Relaxed structures from a DFT study of Ru substituting for Si at the coincidence interface of C54 TiSi2(001) with Si-terminated 3C-SiC(111)

They can include metastable forms and reference structures, such as a clean host or a free molecule. Learned potentials proposed many of the starting structures, and made any amorphous part.

A slab (C28RuSi69Ti21, net moment 1 μB), relaxed in r2SCAN with the first 23 atoms held:
119
Lattice="7.1153 4.1324 0 -7.1577 4.1324 0 0 0 36.32" pbc="T T F"
Si 2.013 2.316 14.02
Si -1.06 2.913 13.993
Si 0.956 5.28 13.977
Si -2.12 5.855 14.02
Si -0.066 8.226 14.012
Si -4.133 3.515 14.056
Si 4.022 4.667 14.057
C -3.802 5.279 14.547
C 0.277 1.771 14.618
C -0.731 4.649 14.614
C -2.76 2.281 14.693
C 5.426 3.492 14.686
C 2.333 4.121 14.692
C 1.263 7.054 14.693
Ti -1.344 1.059 16.422
Si 0.933 2.021 16.514
Si -1.376 4.418 16.481
Ti 0.907 5.341 16.52
Si -3.173 2.805 16.6
Si 2.775 3.618 16.587
Si -6.112 3.726 16.58
Si -1.448 6.82 16.588
Ti -3.806 5.271 16.728
Si 2.005 2.319 6.502
Si -1.057 2.916 6.504
Si -4.112 3.499 6.499
Si 4.035 4.677 6.502
Si 0.968 5.273 6.504
Si -2.089 5.854 6.5
Si -0.063 8.226 6.503
C 0.304 1.733 7.103
C -2.753 2.316 7.102
C 5.397 3.494 7.097
C 2.332 4.092 7.099
C -0.728 4.682 7.11
C -3.79 5.272 7.101
C 1.301 7.046 7.101
Si 0.304 1.729 9.001
Si -2.756 2.318 8.999
Si 5.394 3.498 8.995
Si 2.331 4.09 8.997
Si -0.733 4.682 9.002
Si -3.792 5.273 8.999
Si 1.301 7.044 9
C -1.395 1.134 9.616
C 3.695 2.912 9.617
C 0.629 3.503 9.614
C -2.433 4.092 9.619
C -5.487 4.682 9.621
C 2.664 5.857 9.62
C -0.396 6.454 9.614
Si -1.398 1.135 11.506
Si 3.695 2.909 11.511
Si 0.625 3.494 11.501
Si -2.439 4.093 11.512
Si -5.484 4.684 11.516
Si 2.671 5.859 11.511
Si -0.405 6.46 11.501
C 1.986 2.336 12.121
C -1.083 2.905 12.113
C -4.131 3.482 12.143
C 0.964 5.272 12.117
C -2.089 5.87 12.121
C -0.07 8.229 12.126
C 4.029 4.672 12.152
Ti -0.232 3.201 18.559
Si -0.17 0.463 18.716
Si -2.612 1.712 18.68
Ti -4.903 3.175 18.686
Ti 4.453 3.219 18.676
Si 2.181 4.67 18.694
Si -0.292 5.935 18.737
Si 2.099 1.778 18.829
Si -2.564 4.63 18.83
Si -0.266 1.814 20.803
Ti -2.607 3.168 20.847
Si -0.191 4.575 20.81
Ti 2.141 3.228 20.86
Si -4.979 4.564 20.866
Si 4.574 4.582 20.859
Si 2.08 5.943 20.865
Si -2.642 5.971 20.863
Ti -0.248 7.33 20.856
Ti 0.958 1.135 22.972
Si -1.371 2.545 22.966
Si 3.361 2.517 22.986
Si -3.833 3.87 22.989
Si 0.914 3.862 22.998
Si 5.673 3.853 22.965
Ti -1.423 5.252 22.961
Ti 3.328 5.266 22.987
Si 0.981 6.653 22.989
Ti -1.419 1.128 25.06
Si -3.764 2.523 25.136
Si 0.956 2.507 25.139
Si -6.214 3.879 25.119
Si -1.467 3.872 25.12
Si 3.291 3.868 25.094
Ti -3.814 5.263 25.138
Ti 0.942 5.262 25.143
Si -1.393 6.638 25.105
Si -0.315 0.353 27.184
Si -2.609 1.713 27.215
Ti 4.47 3.067 27.202
Si 2.099 1.869 27.267
Ti -4.989 3.239 27.315
Ti -0.253 3.242 27.277
Si -2.625 4.522 27.317
Si 2.179 4.623 27.285
Si -0.266 5.996 27.285
Ru 0.693 1.24 29.115
Si 5.399 4.382 29.274
Ti -2.227 2.839 29.401
Ti 2.718 3.313 29.37
Ti -1.606 5.595 29.41
Si 2.451 5.866 29.432
Si 0.463 7.121 29.413
Si -4.095 4.823 29.472
Si 0.206 3.564 29.881

A slab (C28RuSi69Ti21, net moment 1 μB), relaxed in r2SCAN with the first 23 atoms held:
119
Lattice="7.1153 4.1324 0 -7.1577 4.1324 0 0 0 36.32" pbc="T T F"
Si 2.013 2.316 14.02
Si -1.06 2.913 13.993
Si 0.956 5.28 13.977
Si -2.12 5.855 14.02
Si -0.066 8.226 14.012
Si -4.133 3.515 14.056
Si 4.022 4.667 14.057
C -3.802 5.279 14.547
C 0.277 1.771 14.618
C -0.731 4.649 14.614
C -2.76 2.281 14.693
C 5.426 3.492 14.686
C 2.333 4.121 14.692
C 1.263 7.054 14.693
Ti -1.344 1.059 16.422
Si 0.933 2.021 16.514
Si -1.376 4.418 16.481
Ti 0.907 5.341 16.52
Si -3.173 2.805 16.6
Si 2.775 3.618 16.587
Si -6.112 3.726 16.58
Si -1.448 6.82 16.588
Ti -3.806 5.271 16.728
Si 2.005 2.318 6.502
Si -1.057 2.916 6.504
Si -4.112 3.499 6.5
Si 4.035 4.677 6.502
Si 0.969 5.273 6.504
Si -2.089 5.854 6.5
Si -0.063 8.226 6.503
C 0.304 1.733 7.103
C -2.753 2.316 7.102
C 5.397 3.494 7.097
C 2.332 4.092 7.099
C -0.728 4.682 7.11
C -3.79 5.271 7.101
C 1.301 7.046 7.101
Si 0.304 1.729 9.001
Si -2.756 2.318 8.999
Si 5.394 3.498 8.995
Si 2.331 4.09 8.997
Si -0.733 4.682 9.002
Si -3.792 5.273 8.999
Si 1.302 7.044 9
C -1.395 1.134 9.616
C 3.695 2.912 9.617
C 0.629 3.503 9.615
C -2.433 4.092 9.619
C -5.487 4.682 9.621
C 2.664 5.857 9.62
C -0.396 6.454 9.614
Si -1.398 1.134 11.506
Si 3.695 2.909 11.511
Si 0.625 3.494 11.501
Si -2.439 4.093 11.512
Si -5.484 4.684 11.516
Si 2.671 5.859 11.511
Si -0.405 6.46 11.501
C 1.986 2.336 12.121
C -1.083 2.905 12.113
C -4.131 3.482 12.143
C 0.964 5.272 12.117
C -2.089 5.87 12.121
C -0.07 8.229 12.126
C 4.029 4.672 12.152
Ti -0.228 3.203 18.56
Si -0.17 0.466 18.72
Si -2.608 1.714 18.679
Ti -4.901 3.178 18.688
Ti 4.455 3.22 18.674
Si 2.185 4.678 18.693
Si -0.287 5.938 18.734
Si 2.102 1.778 18.829
Si -2.561 4.631 18.827
Si -0.247 1.816 20.811
Ti -2.603 3.17 20.847
Si -0.183 4.58 20.802
Ti 2.152 3.231 20.853
Si -4.977 4.571 20.875
Si 4.579 4.581 20.851
Si 2.078 5.95 20.876
Si -2.637 5.972 20.859
Ti -0.238 7.328 20.856
Ti 0.964 1.128 23.008
Si -1.371 2.546 22.952
Si 3.363 2.507 22.975
Si -3.831 3.878 22.995
Si 0.933 3.877 22.985
Si 5.697 3.861 22.951
Ti -1.411 5.256 22.955
Ti 3.346 5.271 22.981
Si 1 6.69 23.013
Ti -1.384 1.131 25.031
Si -3.711 2.533 25.122
Si 1.013 2.558 25.118
Si -1.408 3.853 25.098
Si 3.327 3.873 25.075
Ti -3.781 5.261 25.13
Ti 0.97 5.285 25.118
Si -1.401 6.661 25.059
Si -6.298 3.924 25.337
Si -2.514 1.75 27.175
Ti 4.415 3.065 27.186
Si -2.429 4.587 27.233
Si 2.2 4.575 27.203
Si -0.202 6.201 27.191
Si 1.87 1.634 27.299
Ti -4.827 3.208 27.345
Ti -0.157 3.27 27.292
Ru -0.442 0.415 27.692
Si -3.904 4.95 29.172
Si 2.757 5.739 29.238
Ti -2.115 3.006 29.305
Ti 2.491 3.237 29.353
Ti -1.603 6.019 29.356
Si 0.621 7.278 29.377
Si 0.294 1.833 29.541
Si 4.982 4.458 29.574
Si 0.242 4.294 29.751

A slab (C28RuSi69Ti21, net moment 1 μB), relaxed in r2SCAN with the first 23 atoms held:
119
Lattice="7.1153 4.1324 0 -7.1577 4.1324 0 0 0 36.32" pbc="T T F"
Si 2.013 2.316 14.02
Si -1.06 2.913 13.993
Si 0.956 5.28 13.977
Si -2.12 5.855 14.02
Si -0.066 8.226 14.012
Si -4.133 3.515 14.056
Si 4.022 4.667 14.057
C -3.802 5.279 14.547
C 0.277 1.771 14.618
C -0.731 4.649 14.614
C -2.76 2.281 14.693
C 5.426 3.492 14.686
C 2.333 4.121 14.692
C 1.263 7.054 14.693
Ti -1.344 1.059 16.422
Si 0.933 2.021 16.514
Si -1.376 4.418 16.481
Ti 0.907 5.341 16.52
Si -3.173 2.805 16.6
Si 2.775 3.618 16.587
Si -6.112 3.726 16.58
Si -1.448 6.82 16.588
Ti -3.806 5.271 16.728
Ru 0.306 1.727 4.945
Si -0.003 0.035 6.517
Si 1.928 2.295 6.515
Si -0.995 2.853 6.517
Si -4.116 3.509 6.473
Si 4.042 4.676 6.475
Si 0.963 5.268 6.473
Si -2.089 5.858 6.48
C -2.743 2.321 7.064
C 5.413 3.501 7.069
C 2.331 4.081 7.061
C -0.732 4.662 7.071
C -3.801 5.284 7.071
C 1.294 7.05 7.067
C 0.308 1.727 7.304
Si -2.752 2.318 8.98
Si 5.397 3.502 8.981
Si 2.329 4.085 8.978
Si -0.732 4.676 8.984
Si -3.797 5.274 8.985
Si 1.3 7.046 8.983
Si 0.305 1.727 9.1
C -1.409 1.131 9.641
C 3.696 2.912 9.601
C 0.633 3.516 9.637
C -2.433 4.092 9.602
C -5.476 4.67 9.647
C 2.664 5.856 9.595
C -0.397 6.452 9.598
Si -1.409 1.132 11.518
Si 3.694 2.908 11.503
Si 0.628 3.505 11.511
Si -2.438 4.092 11.504
Si -5.476 4.675 11.528
Si 2.671 5.858 11.501
Si -0.405 6.46 11.492
C 1.987 2.335 12.122
C -1.084 2.906 12.114
C -4.125 3.477 12.145
C 0.966 5.28 12.119
C -2.09 5.869 12.115
C -0.071 8.228 12.126
C 4.022 4.669 12.154
Ti -0.23 3.203 18.559
Si -0.167 0.467 18.718
Si -2.61 1.713 18.68
Ti -4.899 3.179 18.684
Ti 4.454 3.221 18.677
Si 2.186 4.676 18.695
Si -0.287 5.942 18.738
Si 2.099 1.776 18.827
Si -2.56 4.631 18.829
Si -0.262 1.815 20.806
Ti -2.598 3.168 20.849
Si -0.193 4.582 20.806
Ti 2.149 3.231 20.852
Si -4.968 4.565 20.863
Si 4.582 4.581 20.864
Si 2.084 5.948 20.863
Si -2.639 5.971 20.863
Ti -0.246 7.336 20.864
Ti 0.97 1.141 22.967
Si -1.368 2.534 22.985
Si 3.366 2.525 22.973
Si -3.817 3.867 22.985
Si 0.916 3.869 22.975
Si 5.687 3.873 22.99
Ti -1.416 5.258 22.963
Ti 3.333 5.27 22.988
Si 0.985 6.675 22.992
Ti -1.379 1.126 25.127
Si -3.753 2.531 25.127
Si 0.979 2.535 25.1
Si -6.211 3.877 25.135
Si -1.443 3.872 25.109
Si 3.314 3.875 25.093
Ti -3.8 5.268 25.107
Ti 0.942 5.269 25.106
Si -1.379 6.649 25.109
Si -2.58 1.769 27.25
Si 2.041 1.778 27.224
Ti 4.464 3.148 27.2
Si 2.118 4.57 27.208
Ti -4.921 3.238 27.304
Ti -0.239 3.226 27.267
Si -2.548 4.636 27.255
Si -0.209 6.041 27.251
Si -0.145 0.421 27.366
Si -4.103 5.001 29.214
Ti -2.446 3.127 29.348
Ti 2.271 3.209 29.347
Si 2.475 5.723 29.268
Ti -1.691 6.055 29.304
Si 4.728 4.602 29.399
Si -0.078 1.836 29.485
Si -0.01 4.213 29.749

A slab (C28RuSi69Ti21, net moment 5.5 μB), relaxed in r2SCAN with the first 23 atoms held:
119
Lattice="7.1153 4.1324 0 -7.1577 4.1324 0 0 0 36.32" pbc="T T F"
Si 2.013 2.316 14.02
Si -1.06 2.913 13.993
Si 0.956 5.28 13.977
Si -2.12 5.855 14.02
Si -0.066 8.226 14.012
Si -4.133 3.515 14.056
Si 4.022 4.667 14.057
C -3.802 5.279 14.547
C 0.277 1.771 14.618
C -0.731 4.649 14.614
C -2.76 2.281 14.693
C 5.426 3.492 14.686
C 2.333 4.121 14.692
C 1.263 7.054 14.693
Ti -1.344 1.059 16.422
Si 0.933 2.021 16.514
Si -1.376 4.418 16.481
Ti 0.907 5.341 16.52
Si -3.173 2.805 16.6
Si 2.775 3.618 16.587
Si -6.112 3.726 16.58
Si -1.448 6.82 16.588
Ti -3.806 5.271 16.728
Si 2.005 2.319 6.497
Si -1.055 2.909 6.499
Si -4.116 3.5 6.497
Si 4.033 4.681 6.497
Si 0.971 5.271 6.498
Si -2.091 5.861 6.495
Si -0.061 8.222 6.499
C 0.308 1.728 7.106
C -2.754 2.319 7.103
C 5.396 3.499 7.1
C 2.334 4.09 7.102
C -0.729 4.681 7.101
C -3.789 5.272 7.103
C 1.302 7.042 7.105
Si 0.305 1.727 9.002
Si -2.756 2.319 8.999
Si 5.393 3.499 8.996
Si 2.332 4.089 8.999
Si -0.733 4.682 8.997
Si -3.791 5.273 8.999
Si 1.302 7.042 9.002
C -1.395 1.135 9.617
C 3.696 2.912 9.618
C 0.629 3.503 9.613
C -2.432 4.092 9.618
C -5.486 4.681 9.623
C 2.664 5.856 9.621
C -0.397 6.454 9.613
Si -1.398 1.135 11.507
Si 3.695 2.909 11.511
Si 0.625 3.495 11.499
Si -2.438 4.093 11.511
Si -5.484 4.683 11.517
Si 2.671 5.859 11.512
Si -0.405 6.46 11.5
C 1.986 2.336 12.121
C -1.083 2.905 12.113
C -4.13 3.482 12.143
C 0.964 5.272 12.117
C -2.089 5.87 12.121
C -0.07 8.229 12.125
C 4.029 4.672 12.152
Ti -0.232 3.201 18.561
Si -0.168 0.466 18.714
Si -2.61 1.71 18.677
Ti -4.901 3.177 18.683
Ti 4.453 3.218 18.677
Si 2.18 4.672 18.694
Si -0.289 5.935 18.738
Si 2.099 1.778 18.829
Si -2.562 4.632 18.832
Si -0.262 1.813 20.805
Ti -2.602 3.165 20.846
Si -0.193 4.578 20.814
Ti 2.148 3.229 20.858
Si -4.974 4.564 20.866
Si 4.583 4.577 20.856
Si 2.085 5.949 20.856
Si -2.64 5.969 20.87
Ti -0.247 7.334 20.854
Ti 0.966 1.14 22.976
Si -1.375 2.539 22.975
Si 3.367 2.524 22.988
Si -3.819 3.869 22.981
Si 0.92 3.854 22.992
Si 5.688 3.864 22.972
Ti -1.42 5.256 22.979
Ti 3.333 5.263 22.971
Si 0.971 6.656 22.973
Ti -1.418 1.133 25.083
Si -3.739 2.521 25.093
Si 1.005 2.536 25.137
Si -6.198 3.857 25.09
Si -1.445 3.864 25.14
Si 3.274 3.868 25.104
Ti -3.816 5.262 25.113
Ti 0.951 5.268 25.096
Si -1.419 6.659 25.1
Si -0.132 0.547 27.169
Ti -4.94 3.246 27.204
Ti 4.511 3.204 27.215
Si -0.316 5.884 27.229
Si -2.609 1.768 27.263
Ti -0.192 3.206 27.289
Si -2.571 4.591 27.282
Si 2.176 4.662 27.257
Si 2.217 1.796 27.374
Ru -0.197 7.383 29.035
Si -0.197 1.64 29.379
Ti -2.612 3.072 29.405
Ti 1.972 3.346 29.413
Si 1.934 6.048 29.392
Si 4.753 4.492 29.477
Si -0.319 4.824 29.482
Ti -2.733 5.94 29.501
Si -5.076 4.56 29.56

A slab (C28RuSi69Ti21, net moment 7 μB), relaxed in r2SCAN with the first 23 atoms held:
119
Lattice="7.1153 4.1324 0 -7.1577 4.1324 0 0 0 36.32" pbc="T T F"
Si 2.013 2.316 14.02
Si -1.06 2.913 13.993
Si 0.956 5.28 13.977
Si -2.12 5.855 14.02
Si -0.066 8.226 14.012
Si -4.133 3.515 14.056
Si 4.022 4.667 14.057
C -3.802 5.279 14.547
C 0.277 1.771 14.618
C -0.731 4.649 14.614
C -2.76 2.281 14.693
C 5.426 3.492 14.686
C 2.333 4.121 14.692
C 1.263 7.054 14.693
Ti -1.344 1.059 16.422
Si 0.933 2.021 16.514
Si -1.376 4.418 16.481
Ti 0.907 5.341 16.52
Si -3.173 2.805 16.6
Si 2.775 3.618 16.587
Si -6.112 3.726 16.58
Si -1.448 6.82 16.588
Ti -3.806 5.271 16.728
Si 2.005 2.319 6.497
Si -1.055 2.909 6.499
Si -4.116 3.5 6.497
Si 4.033 4.681 6.497
Si 0.971 5.271 6.498
Si -2.091 5.861 6.495
Si -0.062 8.222 6.499
C 0.308 1.728 7.105
C -2.754 2.319 7.103
C 5.396 3.499 7.1
C 2.334 4.09 7.102
C -0.729 4.681 7.101
C -3.789 5.272 7.102
C 1.302 7.042 7.105
Si 0.305 1.727 9.002
Si -2.756 2.319 8.999
Si 5.393 3.5 8.996
Si 2.332 4.089 8.998
Si -0.733 4.682 8.997
Si -3.791 5.273 8.999
Si 1.302 7.042 9.002
C -1.395 1.136 9.617
C 3.696 2.912 9.618
C 0.629 3.503 9.613
C -2.432 4.092 9.618
C -5.486 4.681 9.623
C 2.664 5.856 9.621
C -0.397 6.454 9.613
Si -1.398 1.135 11.507
Si 3.695 2.909 11.511
Si 0.625 3.495 11.499
Si -2.438 4.093 11.511
Si -5.484 4.683 11.517
Si 2.671 5.859 11.512
Si -0.405 6.46 11.5
C 1.986 2.336 12.121
C -1.083 2.905 12.113
C -4.131 3.482 12.143
C 0.964 5.272 12.117
C -2.089 5.87 12.121
C -0.07 8.229 12.125
C 4.029 4.672 12.152
Ti -0.229 3.203 18.559
Si -0.167 0.465 18.715
Si -2.609 1.713 18.68
Ti -4.901 3.177 18.686
Ti 4.455 3.22 18.676
Si 2.184 4.672 18.694
Si -0.289 5.937 18.737
Si 2.101 1.779 18.83
Si -2.562 4.632 18.829
Si -0.26 1.816 20.803
Ti -2.601 3.17 20.847
Si -0.185 4.577 20.81
Ti 2.147 3.23 20.86
Si -4.973 4.565 20.866
Si 4.58 4.583 20.859
Si 2.086 5.944 20.865
Si -2.636 5.973 20.863
Ti -0.242 7.332 20.856
Ti 0.966 1.139 22.972
Si -1.363 2.549 22.966
Si 3.368 2.52 22.985
Si -3.825 3.873 22.988
Si 0.922 3.866 22.998
Si 5.681 3.856 22.964
Ti -1.415 5.255 22.961
Ti 3.336 5.269 22.987
Si 0.989 6.656 22.988
Ti -1.41 1.131 25.06
Si -3.755 2.526 25.136
Si 0.966 2.51 25.139
Si -6.204 3.882 25.119
Si -1.457 3.876 25.12
Si 3.301 3.871 25.093
Ti -3.804 5.266 25.138
Ti 0.952 5.266 25.142
Si -1.383 6.641 25.104
Si -0.305 0.358 27.184
Si -2.599 1.717 27.215
Ti 4.481 3.071 27.201
Si 2.11 1.873 27.267
Ti -4.978 3.244 27.314
Ti -0.243 3.246 27.276
Si -2.614 4.526 27.316
Si 2.189 4.626 27.284
Si -0.255 6 27.284
Ru 0.704 1.245 29.114
Si 5.411 4.385 29.274
Ti -2.215 2.843 29.401
Ti 2.728 3.317 29.37
Ti -1.596 5.599 29.409
Si 2.462 5.87 29.431
Si 0.474 7.125 29.413
Si -4.084 4.827 29.472
Si 0.217 3.568 29.88

A slab (C28RuSi69Ti21, net moment 5 μB), relaxed in r2SCAN with the first 23 atoms held:
119
Lattice="7.1153 4.1324 0 -7.1577 4.1324 0 0 0 36.32" pbc="T T F"
Si 2.013 2.316 14.02
Si -1.06 2.913 13.993
Si 0.956 5.28 13.977
Si -2.12 5.855 14.02
Si -0.066 8.226 14.012
Si -4.133 3.515 14.056
Si 4.022 4.667 14.057
C -3.802 5.279 14.547
C 0.277 1.771 14.618
C -0.731 4.649 14.614
C -2.76 2.281 14.693
C 5.426 3.492 14.686
C 2.333 4.121 14.692
C 1.263 7.054 14.693
Ti -1.344 1.059 16.422
Si 0.933 2.021 16.514
Si -1.376 4.418 16.481
Ti 0.907 5.341 16.52
Si -3.173 2.805 16.6
Si 2.775 3.618 16.587
Si -6.112 3.726 16.58
Si -1.448 6.82 16.588
Ti -3.806 5.271 16.728
Ru 0.307 1.727 4.947
Si -0.003 0.035 6.517
Si 1.93 2.294 6.515
Si -0.995 2.853 6.517
Si -4.116 3.506 6.472
Si 4.039 4.677 6.471
Si 0.966 5.267 6.472
Si -2.091 5.861 6.479
C -2.743 2.321 7.066
C 5.412 3.503 7.069
C 2.332 4.079 7.064
C -0.732 4.664 7.069
C -3.801 5.283 7.07
C 1.294 7.05 7.066
C 0.309 1.727 7.302
Si -2.751 2.319 8.981
Si 5.397 3.503 8.982
Si 2.329 4.085 8.98
Si -0.732 4.676 8.982
Si -3.797 5.274 8.984
Si 1.3 7.046 8.982
Si 0.305 1.727 9.098
C -1.409 1.131 9.641
C 3.696 2.912 9.602
C 0.632 3.517 9.637
C -2.433 4.092 9.601
C -5.476 4.67 9.646
C 2.664 5.856 9.596
C -0.397 6.452 9.597
Si -1.409 1.132 11.518
Si 3.694 2.908 11.503
Si 0.627 3.505 11.511
Si -2.438 4.093 11.503
Si -5.476 4.675 11.528
Si 2.671 5.859 11.501
Si -0.405 6.46 11.492
C 1.987 2.335 12.121
C -1.084 2.906 12.113
C -4.125 3.477 12.145
C 0.965 5.28 12.119
C -2.09 5.869 12.114
C -0.071 8.228 12.126
C 4.022 4.669 12.154
Ti -0.23 3.203 18.559
Si -0.167 0.467 18.718
Si -2.611 1.713 18.68
Ti -4.899 3.179 18.684
Ti 4.454 3.221 18.677
Si 2.186 4.677 18.695
Si -0.288 5.942 18.738
Si 2.099 1.776 18.828
Si -2.56 4.631 18.829
Si -0.262 1.816 20.806
Ti -2.598 3.168 20.849
Si -0.192 4.582 20.806
Ti 2.149 3.231 20.852
Si -4.968 4.566 20.863
Si 4.582 4.581 20.864
Si 2.084 5.949 20.863
Si -2.638 5.972 20.863
Ti -0.246 7.337 20.864
Ti 0.97 1.141 22.967
Si -1.368 2.534 22.985
Si 3.367 2.525 22.973
Si -3.817 3.868 22.985
Si 0.917 3.869 22.976
Si 5.687 3.873 22.99
Ti -1.416 5.258 22.964
Ti 3.333 5.271 22.988
Si 0.985 6.676 22.992
Ti -1.379 1.126 25.128
Si -3.753 2.532 25.127
Si 0.979 2.536 25.1
Si -6.21 3.877 25.134
Si -1.442 3.873 25.11
Si 3.314 3.876 25.093
Ti -3.8 5.269 25.107
Ti 0.943 5.27 25.107
Si -1.379 6.65 25.11
Si 2.041 1.779 27.224
Ti 4.465 3.149 27.201
Si 2.119 4.57 27.208
Si -2.579 1.769 27.25
Ti -4.92 3.239 27.304
Ti -0.238 3.227 27.267
Si -2.548 4.637 27.255
Si -0.208 6.043 27.253
Si -0.144 0.421 27.366
Si -4.104 5.001 29.215
Ti -2.446 3.128 29.348
Ti 2.271 3.209 29.348
Si 2.476 5.723 29.267
Ti -1.692 6.054 29.305
Si 4.729 4.602 29.4
Si -0.078 1.836 29.484
Si -0.009 4.215 29.748
